Relaxed structures from a DFT study of a Si vacancy near the interface of HfO2/SiO2 on Si(001)

They can include metastable forms and reference structures, such as a clean host or a free molecule. Learned potentials proposed many of the starting structures, and made any amorphous part.

A periodic cell (H4Hf33O130Si121, charge -4), relaxed in r2SCAN:
288
Lattice="10.8885 0 0 0 10.8885 0 1.0762 -0.3654 37.9438" pbc="T T T"
O 2.878 2.704 0.126
O 8.344 8.083 0.174
Si 4.054 3.833 0.298
Si 9.482 9.246 0.268
Si 1.618 1.71 0.434
Si 2.028 7.035 0.382
Si 7.218 6.955 0.507
Si 4.132 9.365 0.459
Si 7.527 1.773 0.585
Si 9.196 3.542 0.635
Si 0.264 8.126 1.549
Si 2.843 0.028 1.636
Si 8.502 -0.01 1.721
Si 5.692 2.756 1.664
Si 3.044 5.439 1.726
Si 8.319 5.36 1.804
Si 5.66 8.165 1.773
Si 0.125 2.73 1.871
Si 4.292 1.353 2.998
Si 9.804 6.767 3.009
Si 1.548 9.501 3.022
Si 1.583 4.128 3.091
Si 7.063 9.543 3.074
Si 9.802 1.26 3.212
Si 6.946 4.074 3.176
Si 4.361 6.769 3.151
Si 5.652 -0.004 4.404
Si 2.949 2.709 4.397
Si 8.43 8.131 4.389
Si 2.93 8.155 4.402
Si 8.364 2.671 4.451
Si 0.232 5.461 4.455
Si 0.275 10.803 4.512
Si 5.665 5.432 4.552
Si 1.626 1.338 5.811
Si 7.003 1.326 5.812
Si 4.28 4.04 5.828
Si 9.749 4.058 5.794
Si 1.593 6.806 5.809
Si 7.082 6.798 5.827
Si 4.308 9.503 5.787
Si 9.758 9.461 5.823
Si 8.376 -0.052 7.148
Si 2.973 -0.019 7.184
Si 0.236 2.699 7.154
Si 5.656 2.685 7.177
Si 2.94 5.429 7.161
Si 8.41 5.41 7.196
Si 0.227 8.119 7.191
Si 5.687 8.147 7.165
Si 9.726 1.336 8.498
Si 7.015 4.04 8.544
Si 1.603 4.067 8.527
Si 4.331 6.756 8.531
Si 1.593 9.49 8.529
Si 4.33 1.327 8.573
Si 9.77 6.769 8.576
Si 7.046 9.488 8.556
Si 11.071 -0.045 9.844
Si 5.723 -0.02 9.924
Si 2.987 2.743 9.907
Si 8.358 2.661 9.902
Si 5.659 5.383 9.935
Si 11.138 5.399 9.911
Si 2.984 8.135 9.884
Si 8.376 8.101 9.949
Si 1.566 1.333 11.131
Si 9.712 4.065 11.216
Si 7.056 6.671 11.33
Si 1.633 6.776 11.255
Si 4.384 9.466 11.253
Si 9.715 9.533 11.285
Si 6.991 1.357 11.362
Si 4.393 3.994 11.388
Si 2.988 0.039 12.451
Si 11.025 2.605 12.485
Si 11.144 8.178 12.56
Si 8.352 -0.022 12.736
Si 8.332 5.233 12.73
Si 2.998 5.441 12.658
Si 5.721 8.076 12.678
Si 5.886 2.814 12.876
Si 1.474 4.02 13.755
Si 9.723 6.836 13.814
Si 1.64 9.599 13.786
Si 4.323 1.323 13.904
Si 9.563 1.533 14.044
Si 4.423 6.702 14.121
Si 7.012 9.457 14.162
Si 8.108 3.64 14.989
Si 10.819 5.223 15.034
Si 2.631 2.494 15.057
Si 0.459 0.253 15.195
Si 3.31 8.682 15.229
Si 5.082 10.374 15.22
Si 6.253 5.398 15.375
Si 8.284 7.824 15.425
O 1.56 1.386 15.624
O 9.547 4.318 15.602
O 7.147 6.72 15.798
H 0.727 5.798 16.145
O 7.716 2.663 16.333
O 3.078 3.304 16.408
H 5.355 -0.121 16.636
O 11.204 10.271 16.601
O 2.51 8.654 16.71
O 5.356 5.172 16.752
O 8.98 8.109 16.911
Si 1.304 9.377 17.545
Si 7.765 2.733 17.937
Si 2.567 3.384 17.935
O 1.023 3.937 18.018
O 10.028 5.907 18
Si 5.293 4.608 18.239
Si 9.816 7.504 18.164
O 11.255 8.245 18.24
O 6.372 3.418 18.441
O 9.185 3.432 18.403
O 2.69 1.919 18.588
O 3.74 4.289 18.64
Si 10.456 4.451 18.587
O 7.624 1.298 18.679
O 1.989 10.271 18.717
O 5.861 5.665 19.346
Si 2.102 0.775 19.554
O 9.012 7.729 19.595
O 0.59 1.281 19.911
O 6.713 10.004 19.867
Si 7.584 0.49 20.078
O 10.692 4.664 20.169
O 9.166 0.199 20.369
Si 6.392 5.189 20.811
O 2.949 0.616 20.906
Si 10.38 1.011 21.032
O 7.845 4.553 21.078
Si 9.237 7.975 21.184
Hf 6.044 8.767 21.227
O 7.104 1.202 21.45
O 5.311 4.144 21.455
O 6.401 6.651 21.543
O 10.438 8.908 21.515
O 3.309 5.739 21.721
Hf 9.747 4.447 21.817
O 10.007 2.396 21.864
O 4.185 8.223 21.893
O 7.899 8.568 22.002
O 9.357 6.575 22.063
O 1.588 7.675 22.143
O 2.836 3.168 22.155
Si 3.924 4.334 22.232
O 10.95 0.239 22.341
Si 3.051 7.176 22.38
O 5.511 10.215 22.484
Hf 3.154 1.115 22.859
O 11.302 4.789 23.14
Hf 0.72 9.232 23.087
Hf 7.613 6.638 23.317
O 2.593 9.952 23.259
Hf 6.645 0.862 23.377
O 5.041 1.973 23.375
O 1.473 1.813 23.683
O 6.479 5.028 23.838
Hf 10.393 1.532 23.944
O 8.389 2.026 23.926
O 3.92 4.524 23.908
O 8.863 4.884 23.951
O 5.91 7.625 24.045
Hf 4.471 9.213 24.047
O 3.374 7.195 24.05
Hf 1.879 3.745 24.211
O 11.476 7.835 24.627
Hf 10.47 6.021 24.703
O 10.621 10.599 24.74
O 8.748 7.484 24.766
O 6.198 10.191 24.819
O 3.711 0.408 24.946
Hf 7.483 3.611 24.998
Hf 5.058 5.963 24.993
O 10.951 3.078 25.28
Hf 4.461 2.333 25.443
O 6.552 1.712 25.454
O 1.396 5.506 25.467
O 2.644 3.038 26.017
O 5.605 4.089 25.997
Hf 2.163 7.359 25.987
O 3.707 8.837 25.966
O 6.693 6.354 26.338
O 3.771 6.082 26.522
O 8.554 9.823 26.495
O 9.799 6.04 26.592
Hf 6.738 -0.148 26.667
Hf 8.29 7.655 26.738
O 1.272 9.149 26.842
Hf 10.49 10.417 26.772
Hf 3.045 10.571 26.812
O 1.416 0.795 26.85
O 7.99 3.797 26.892
O 9.888 1.456 27.046
Hf 0.906 2.74 27.16
O 4.695 0.93 27.285
O 6.449 8.904 27.531
Hf 6.489 4.962 27.872
O 9.976 8.026 27.966
O 1.93 6.943 28.059
O 7.227 1.183 28.157
O 10.345 3.946 28.213
Hf 8.836 2.524 28.343
O 2.157 3.888 28.363
O 4.849 3.781 28.516
Hf 3.379 5.515 28.491
O 8.03 6.215 28.536
Hf 9.953 5.905 28.688
O 5.219 6.467 28.846
O 2.782 9.76 28.805
Hf 0.851 8.56 28.936
O 10.616 10.368 28.882
Hf 5.531 1.916 29.11
Hf 5.743 8.409 29.346
O 0.909 1.912 29.364
O 7.263 3.508 29.378
O 5.367 10.553 29.665
O 3.679 1.549 29.862
O 11.038 7.001 30.089
Hf 2.344 3.032 30.19
O 9.245 1.903 30.253
O 7.359 8.282 30.34
O 2.906 5.188 30.399
Hf 3.549 10.401 30.483
Hf 10.882 0.535 30.562
O 9.512 4.674 30.773
O 4.381 8.523 30.878
O 0.976 9.402 30.866
O 5.829 2.519 31.214
Hf 7.894 3.266 31.346
O 1.931 0.894 31.612
O 1.05 3.732 31.661
Si 7.7 8.456 31.905
Si 10.56 4.531 31.977
O 3.501 3.424 32.065
O 7.061 4.949 32.074
Hf 11.161 7.911 32.099
O 9.166 7.906 32.164
O 9.872 0.118 32.265
O 2.381 7.252 32.259
O 7.446 9.997 32.312
Hf 2.501 5.222 32.447
Si 4.827 2.63 32.497
O 7.812 1.752 32.625
O 11.221 5.86 32.61
O 6.511 7.623 32.734
O 3.2 9.872 32.709
Si 8.403 0.288 32.911
O 4.246 1.157 32.891
O 4.729 5.987 32.942
Hf 4.048 7.994 32.929
Si 2.737 0.509 32.99
O 9.794 3.616 33.11
Si 6.377 5.974 33.082
O 5.434 3.332 33.846
O 11.178 8.737 33.916
O 1.919 0.805 34.318
O 2.449 5.228 34.416
O 8.271 0.098 34.537
O 7.19 5.868 34.498
Si 9.996 3.461 34.76
O 3.421 7.651 34.805
O 11.52 2.903 35.109
O 9.255 7.48 35.237
O 8.801 2.526 35.282
O 3.491 2.551 35.338
O 9.634 4.932 35.316
Si 5.118 2.81 35.376
Si 2.455 6.483 35.434
Si 10.755 8.152 35.352
O 6.208 1.583 35.513
Si 1.964 1.963 35.464
Si 8.478 6.079 35.484
Si 7.822 1.257 35.572
O 11.829 6.997 35.708
O 5.447 3.801 36.629
O 10.81 9.219 36.607
O 1.884 1.251 36.916
O 2.876 5.911 36.897
O 7.845 6.013 36.977
O 8.158 0.776 37.065
H 10.754 3.6 37.246
H 5.865 9.577 37.196
O 4.135 7.866 37.892

A periodic cell (H4Hf33O130Si121, charge -3, net moment 1 μB), relaxed in r2SCAN:
288
Lattice="10.8885 0 0 0 10.8885 0 1.0762 -0.3654 37.9438" pbc="T T T"
O 2.891 2.662 0.126
O 8.363 8.033 0.186
Si 4.062 3.794 0.314
Si 9.489 9.206 0.291
Si 1.627 1.675 0.44
Si 2.039 7.003 0.395
Si 7.228 6.915 0.526
Si 4.146 9.327 0.482
Si 7.535 1.737 0.6
Si 9.203 3.501 0.657
Si 0.275 8.085 1.569
Si 2.85 -0.01 1.652
Si 5.7 2.714 1.679
Si 3.05 5.399 1.736
Si 8.506 10.837 1.736
Si 8.322 5.314 1.829
Si 5.671 8.123 1.794
Si 0.136 2.686 1.886
Si 4.304 1.311 3.016
Si 9.817 6.719 3.027
Si 1.56 9.458 3.041
Si 1.597 4.083 3.104
Si 7.076 9.497 3.095
Si 9.814 1.211 3.226
Si 6.95 4.02 3.202
Si 4.367 6.725 3.167
Si 2.962 2.666 4.409
Si 2.939 8.109 4.418
Si 8.443 8.082 4.403
Si 5.665 10.837 4.421
Si 8.375 2.614 4.464
Si 0.248 5.412 4.472
Si 0.285 10.754 4.527
Si 5.666 5.385 4.566
Si 1.639 1.293 5.819
Si 7.025 1.263 5.838
Si 4.288 3.993 5.85
Si 9.761 4.004 5.801
Si 7.092 6.745 5.835
Si 1.607 6.757 5.831
Si 9.772 9.406 5.839
Si 4.321 9.454 5.802
Si 2.986 -0.063 7.185
Si 0.243 2.644 7.159
Si 5.682 2.64 7.177
Si 2.951 5.38 7.189
Si 8.424 5.357 7.195
Si 0.234 8.064 7.208
Si 5.699 8.091 7.171
Si 8.391 10.757 7.18
Si 9.747 1.272 8.51
Si 1.588 4.021 8.541
Si 1.608 9.443 8.527
Si 4.356 1.285 8.561
Si 7.049 3.985 8.55
Si 4.359 6.708 8.553
Si 9.765 6.712 8.593
Si 7.063 9.388 8.591
Si 5.744 -0.073 9.904
Si 8.381 2.595 9.909
Si 3.006 2.703 9.879
Si 5.706 5.327 9.943
Si 11.117 5.35 9.937
Si 2.995 8.096 9.878
Si 11.09 10.779 9.857
Si 8.378 7.989 10.024
Si 1.634 1.264 11.099
Si 1.621 6.749 11.239
Si 4.408 9.428 11.228
Si 4.409 3.957 11.347
Si 9.727 3.965 11.268
Si 9.724 9.463 11.302
Si 6.999 1.304 11.35
Si 7.061 6.528 11.47
Si 3.049 0.013 12.45
Si 11.149 2.558 12.453
Si 3.033 5.441 12.586
Si 11.145 8.121 12.595
Si 8.347 -0.089 12.728
Si 5.722 8.065 12.67
Si 5.898 2.803 12.821
Si 8.406 5.04 12.938
Si 1.607 3.992 13.71
Si 1.636 9.615 13.762
Si 4.387 1.313 13.905
Si 9.798 6.744 13.921
Si 9.745 1.374 13.957
Si 4.204 6.914 14.063
Si 7.009 9.401 14.175
Si 8.774 3.333 14.924
Si 2.717 2.483 15.068
Si 11.107 5.227 15.081
Si 0.548 0.238 15.19
Si 3.247 8.794 15.241
Si 5.108 10.373 15.24
Si 5.744 5.697 15.38
Si 8.243 7.725 15.415
O 1.629 1.383 15.627
O 9.998 4.139 15.701
O 7.119 6.554 15.671
O 7.858 2.785 16.199
H 1.043 5.819 16.163
O 3.12 3.314 16.427
O 11.198 10.302 16.601
H 5.401 -0.119 16.651
O 2.481 8.678 16.731
O 5.05 5.588 16.869
O 8.851 8.045 16.93
Si 1.269 9.393 17.561
Si 7.75 2.849 17.825
Si 2.571 3.372 17.947
O 10.056 5.917 17.932
O 1.028 3.92 18.028
O 6.339 3.603 18.087
Si 5.205 4.746 18.22
Si 9.767 7.494 18.152
O 11.182 8.274 18.215
O 9.159 3.485 18.374
O 7.498 1.461 18.643
O 2.693 1.895 18.572
Si 10.461 4.47 18.557
O 3.717 4.276 18.693
O 1.939 10.266 18.753
O 5.843 5.682 19.382
Si 2.082 0.783 19.559
O 8.979 7.7 19.592
O 6.687 10.101 19.843
O 0.592 1.332 19.924
Si 7.531 0.612 20.034
O 10.663 4.71 20.141
O 9.124 0.336 20.283
Si 6.38 5.231 20.844
O 2.943 0.63 20.906
Si 10.346 1.077 21.015
O 7.834 4.589 21.076
Si 9.224 8.007 21.17
Hf 6.042 8.838 21.203
O 7.065 1.283 21.433
O 5.305 4.176 21.478
O 10.43 8.948 21.459
O 6.398 6.704 21.55
O 3.302 5.783 21.692
Hf 9.739 4.501 21.804
O 9.999 2.459 21.861
O 4.192 8.267 21.882
O 7.89 8.627 21.978
O 9.347 6.625 22.075
O 1.586 7.723 22.113
O 2.829 3.2 22.157
Si 3.905 4.381 22.226
O 10.878 0.273 22.323
Si 3.048 7.22 22.359
O 5.493 10.27 22.473
Hf 3.143 1.138 22.84
O 11.296 4.831 23.132
Hf 0.7 9.266 23.058
O 2.571 9.99 23.241
Hf 7.598 6.684 23.326
Hf 6.633 0.909 23.369
O 5.014 2.01 23.395
O 1.473 1.841 23.663
O 6.471 5.066 23.828
Hf 10.385 1.563 23.942
O 8.382 2.053 23.918
O 3.881 4.585 23.894
O 8.855 4.92 23.945
O 3.367 7.237 24.029
Hf 4.465 9.244 24.038
O 5.902 7.665 24.06
Hf 1.855 3.794 24.2
O 11.469 7.87 24.601
Hf 10.451 6.064 24.702
O 10.62 10.631 24.728
O 8.741 7.52 24.772
O 6.198 10.233 24.803
O 3.7 0.424 24.938
Hf 7.479 3.647 24.995
Hf 5.047 5.992 24.99
O 10.956 3.106 25.267
O 6.55 1.744 25.443
Hf 4.469 2.332 25.48
O 1.386 5.538 25.451
O 2.641 3.067 25.991
O 5.587 4.099 25.966
Hf 2.155 7.385 25.975
O 3.701 8.864 25.952
O 6.693 6.358 26.329
O 3.76 6.109 26.509
O 8.555 9.844 26.49
O 9.794 6.063 26.589
Hf 6.747 -0.137 26.665
O 1.418 0.816 26.833
Hf 8.284 7.671 26.75
O 1.266 9.166 26.834
Hf 10.491 10.444 26.767
Hf 3.03 10.577 26.825
O 7.982 3.816 26.886
O 9.888 1.481 27.032
Hf 0.906 2.76 27.161
O 4.677 0.952 27.265
O 6.445 8.922 27.519
Hf 6.488 4.978 27.877
O 1.929 6.966 28.048
O 9.963 8.038 27.976
O 7.219 1.205 28.139
O 10.343 3.963 28.201
Hf 8.836 2.54 28.345
O 2.164 3.899 28.348
O 4.856 3.783 28.497
Hf 3.37 5.536 28.487
O 8.021 6.231 28.536
Hf 9.947 5.917 28.701
O 5.215 6.478 28.833
O 2.777 9.782 28.802
Hf 0.84 8.571 28.94
O 10.619 10.387 28.867
Hf 5.541 1.937 29.133
O 0.911 1.928 29.348
Hf 5.742 8.422 29.349
O 7.268 3.523 29.38
O 5.37 10.568 29.649
O 3.683 1.564 29.854
O 11.043 7.005 30.082
O 9.248 1.912 30.243
Hf 2.345 3.046 30.187
O 7.356 8.284 30.338
O 2.908 5.195 30.387
Hf 3.556 10.416 30.486
Hf 10.886 0.545 30.56
O 9.52 4.686 30.768
O 4.384 8.538 30.87
O 0.962 9.411 30.861
O 5.835 2.527 31.214
Hf 7.904 3.278 31.36
O 1.931 0.903 31.6
O 1.055 3.742 31.656
Si 7.702 8.459 31.905
Si 10.566 4.54 31.979
O 3.51 3.435 32.054
O 7.063 4.955 32.079
Hf 11.163 7.921 32.116
O 9.169 7.909 32.154
O 9.875 0.124 32.254
O 2.387 7.26 32.255
O 7.45 10.002 32.302
Si 4.829 2.635 32.501
Hf 2.51 5.23 32.453
O 7.817 1.754 32.617
O 11.226 5.869 32.609
O 6.514 7.628 32.736
O 3.192 9.877 32.696
Si 8.407 0.29 32.91
O 4.243 1.157 32.868
O 4.73 5.995 32.938
Hf 4.047 8.001 32.942
Si 2.733 0.515 32.985
O 9.795 3.619 33.103
Si 6.379 5.979 33.09
O 5.434 3.327 33.851
O 11.17 8.734 33.929
O 1.916 0.805 34.312
O 2.457 5.225 34.412
O 8.278 0.093 34.532
O 7.187 5.869 34.506
Si 10 3.454 34.762
O 3.42 7.646 34.805
O 11.525 2.898 35.109
O 9.253 7.47 35.245
O 3.495 2.538 35.335
O 8.806 2.515 35.274
O 9.634 4.924 35.312
Si 5.124 2.795 35.385
Si 2.458 6.473 35.442
Si 10.752 8.14 35.368
O 6.216 1.569 35.506
Si 1.967 1.954 35.471
Si 8.477 6.068 35.497
Si 7.83 1.245 35.577
O 11.829 6.981 35.7
O 5.455 3.776 36.644
O 10.815 9.193 36.63
O 1.891 1.232 36.917
O 2.879 5.895 36.899
O 7.851 5.985 36.989
O 8.168 0.761 37.066
H 5.884 9.542 37.223
H 10.753 3.565 37.266
O 4.151 7.829 37.905

A periodic cell (H4Hf33O130Si121, charge -2), relaxed in r2SCAN:
288
Lattice="10.8885 0 0 0 10.8885 0 1.0762 -0.3654 37.9438" pbc="T T T"
O 2.846 2.678 0.096
O 8.31 8.062 0.154
Si 4.02 3.806 0.29
Si 9.448 9.222 0.267
Si 1.583 1.689 0.408
Si 1.988 7.004 0.377
Si 4.09 9.337 0.428
Si 7.188 6.931 0.49
Si 7.491 1.749 0.57
Si 9.161 3.524 0.606
Si 0.223 8.094 1.545
Si 2.805 0 1.614
Si 5.652 2.723 1.654
Si 3.004 5.407 1.719
Si 5.618 8.139 1.748
Si 8.458 10.851 1.714
Si 0.087 2.707 1.848
Si 8.285 5.334 1.79
Si 4.248 1.321 2.986
Si 9.762 6.737 3.002
Si 1.511 9.475 3.005
Si 1.54 4.097 3.078
Si 4.325 6.74 3.132
Si 7.016 9.513 3.059
Si 9.766 1.234 3.192
Si 6.908 4.046 3.158
Si 5.605 -0.037 4.396
Si 8.325 2.64 4.442
Si 2.904 2.676 4.392
Si 0.184 5.424 4.448
Si 2.892 8.124 4.392
Si 8.381 8.102 4.385
Si 5.625 5.399 4.544
Si 0.23 10.774 4.503
Si 1.579 1.306 5.806
Si 6.96 1.295 5.796
Si 4.233 4.012 5.819
Si 9.699 4.022 5.786
Si 1.546 6.774 5.79
Si 7.035 6.767 5.824
Si 9.711 9.432 5.814
Si 4.263 9.472 5.778
Si 11.067 2.663 7.148
Si 2.886 5.401 7.15
Si 8.33 10.809 7.141
Si 2.926 -0.056 7.175
Si 5.613 2.653 7.162
Si 8.355 5.368 7.189
Si 5.635 8.119 7.162
Si 11.068 8.08 7.176
Si 4.292 1.292 8.55
Si 9.674 1.3 8.499
Si 1.538 4.04 8.506
Si 6.953 4.008 8.542
Si 4.269 6.732 8.521
Si 1.546 9.447 8.515
Si 6.998 9.466 8.544
Si 9.725 6.72 8.554
Si 11.018 10.786 9.828
Si 5.681 -0.041 9.919
Si 8.303 2.631 9.898
Si 2.932 2.708 9.851
Si 5.576 5.351 9.919
Si 11.085 5.364 9.911
Si 8.321 8.049 9.902
Si 2.929 8.106 9.89
Si 1.551 1.272 11.07
Si 9.647 4.037 11.215
Si 4.341 9.443 11.248
Si 9.675 9.434 11.248
Si 6.989 6.65 11.28
Si 1.575 6.746 11.265
Si 6.933 1.349 11.366
Si 4.277 3.964 11.352
Si 2.961 0.024 12.44
Si 11.036 2.561 12.391
Si 11.093 8.124 12.594
Si 8.279 10.738 12.643
Si 8.245 5.247 12.692
Si 2.91 5.4 12.679
Si 5.669 8.034 12.659
Si 5.785 2.858 12.824
Si 1.338 3.99 13.764
Si 9.657 6.784 13.849
Si 1.636 9.555 13.766
Si 4.261 1.349 13.893
Si 9.64 1.312 13.851
Si 4.394 6.648 14.116
Si 6.957 9.417 14.146
O 8.507 2.407 14.326
Si 10.464 4.962 15.013
Si 2.551 2.505 15.062
Si 8.21 3.853 15.085
Si 0.481 0.191 15.181
Si 3.301 8.642 15.208
Si 5.034 10.373 15.185
Si 6.235 5.391 15.348
Si 8.234 7.813 15.44
O 1.516 1.372 15.662
O 7.083 6.727 15.843
H 11.186 5.366 16.239
O 3 3.361 16.399
H 5.323 -0.143 16.606
O 7.978 3.096 16.596
O 11.185 10.228 16.595
O 2.499 8.615 16.702
O 5.41 5.045 16.75
O 8.933 8.111 16.942
Si 1.3 9.347 17.522
Si 2.601 3.423 17.949
O 9.985 5.945 18.112
Si 7.897 2.917 18.162
O 1.096 4.028 18.181
Si 9.784 7.553 18.196
Si 5.342 4.643 18.276
O 11.241 8.253 18.269
O 2.709 1.929 18.555
O 6.476 3.544 18.679
O 3.804 4.267 18.67
O 1.987 10.263 18.689
O 7.713 1.416 18.765
O 9.322 3.497 18.766
Si 10.563 4.575 18.76
O 5.822 5.8 19.342
Si 2.081 0.782 19.471
O 9.002 7.837 19.646
O 0.578 1.306 19.849
O 6.711 10.131 19.927
Si 7.587 0.61 20.152
O 10.843 4.908 20.319
O 9.144 0.288 20.541
O 2.936 0.632 20.844
Si 6.376 5.291 20.787
Si 10.433 1.093 21.039
O 7.84 4.68 21.094
Si 9.209 8.069 21.231
Hf 6.029 8.856 21.234
O 5.306 4.235 21.448
O 7.039 1.332 21.505
O 6.377 6.74 21.555
O 10.368 9.033 21.63
O 3.266 5.829 21.664
Hf 9.727 4.539 21.818
O 10.081 2.487 21.883
O 4.187 8.302 21.925
O 7.855 8.645 22.047
O 2.849 3.219 22.149
O 9.35 6.669 22.112
O 1.58 7.778 22.143
Si 3.899 4.431 22.177
O 11.136 0.366 22.318
Si 3.038 7.253 22.371
O 5.452 10.323 22.514
Hf 3.132 1.103 22.733
Hf 0.725 9.309 23.119
O 11.298 4.881 23.161
Hf 7.589 6.69 23.321
O 2.623 10.029 23.279
Hf 6.598 0.938 23.412
O 4.9 1.999 23.524
O 1.615 1.894 23.743
O 3.858 4.649 23.844
O 6.484 5.057 23.831
Hf 10.46 1.614 23.924
O 8.425 2.048 23.944
O 8.873 4.928 23.952
O 3.36 7.256 24.047
O 5.9 7.663 24.087
Hf 4.485 9.254 24.084
Hf 1.861 3.902 24.169
O 10.65 -0.213 24.712
Hf 10.441 6.107 24.716
O 11.482 7.899 24.655
O 8.737 7.513 24.789
O 6.254 10.234 24.822
Hf 7.521 3.659 25.001
Hf 5.054 5.975 24.986
O 3.738 0.396 25.058
O 11.007 3.127 25.254
O 6.593 1.74 25.478
O 1.387 5.547 25.468
Hf 4.554 2.247 25.67
O 2.734 3.072 25.894
O 5.603 4.062 25.942
Hf 2.18 7.381 25.995
O 3.738 8.837 26.003
O 6.711 6.325 26.337
O 3.771 6.077 26.505
O 8.627 9.819 26.501
O 9.797 6.049 26.598
Hf 6.849 -0.178 26.688
O 1.475 0.827 26.835
Hf 8.31 7.635 26.772
Hf 10.547 10.474 26.764
O 8.008 3.804 26.899
O 1.302 9.175 26.859
Hf 3.049 10.531 26.887
O 9.938 1.499 27.021
Hf 0.954 2.765 27.139
O 4.713 0.965 27.33
O 6.494 8.903 27.527
Hf 6.52 4.961 27.888
O 9.985 7.991 28.015
O 7.273 1.187 28.146
O 1.967 6.964 28.062
O 10.4 3.958 28.189
O 2.243 3.848 28.306
Hf 8.888 2.539 28.362
O 4.909 3.74 28.474
Hf 3.395 5.522 28.486
O 8.037 6.21 28.55
Hf 9.967 5.898 28.735
O 5.233 6.455 28.836
O 2.794 9.772 28.858
O 10.637 10.381 28.851
Hf 0.846 8.555 28.964
Hf 5.605 1.923 29.181
O 0.93 1.914 29.333
O 7.306 3.5 29.393
Hf 5.764 8.397 29.359
O 5.423 10.555 29.659
O 3.729 1.557 29.869
O 11.084 6.97 30.096
Hf 2.363 3.019 30.18
O 9.283 1.91 30.254
O 7.377 8.247 30.337
O 2.907 5.158 30.369
Hf 3.618 10.418 30.515
Hf 10.906 0.528 30.566
O 9.543 4.692 30.732
O 4.42 8.527 30.877
O 0.916 9.396 30.872
O 5.854 2.53 31.225
Hf 7.933 3.271 31.384
O 1.946 0.887 31.582
O 1.06 3.72 31.642
Si 7.71 8.43 31.909
O 3.509 3.415 32.048
Si 10.579 4.53 31.953
O 7.069 4.952 32.055
Hf 11.165 7.9 32.131
O 2.395 7.245 32.24
O 9.172 7.866 32.159
O 9.885 0.119 32.253
O 7.466 9.977 32.284
Hf 2.517 5.214 32.448
Si 4.832 2.625 32.499
O 7.812 1.727 32.604
O 11.236 5.845 32.609
O 6.508 7.614 32.731
O 3.198 9.862 32.687
O 4.251 1.136 32.844
Si 8.412 0.268 32.903
O 4.724 5.975 32.918
Hf 4.051 7.981 32.949
Si 2.735 0.5 32.977
O 9.762 3.612 33.051
Si 6.374 5.963 33.074
O 5.431 3.325 33.841
O 11.169 8.738 33.922
O 1.905 0.793 34.29
O 2.448 5.212 34.4
O 8.262 0.075 34.52
O 7.174 5.85 34.486
Si 9.975 3.445 34.722
O 3.412 7.626 34.798
O 11.502 2.893 35.05
O 8.776 2.511 35.228
O 9.241 7.465 35.216
O 3.475 2.533 35.299
O 9.623 4.919 35.264
Si 1.944 1.956 35.438
Si 5.103 2.791 35.372
Si 2.439 6.458 35.434
Si 10.736 8.139 35.356
Si 7.805 1.239 35.548
O 6.191 1.561 35.485
Si 8.467 6.062 35.469
O 11.813 6.977 35.681
O 5.427 3.78 36.621
O 10.793 9.2 36.606
O 1.848 1.247 36.884
O 2.847 5.874 36.888
O 8.149 0.768 37.036
O 7.837 5.977 36.955
H 10.701 3.562 37.204
H 5.815 9.541 37.157
O 4.087 7.837 37.874
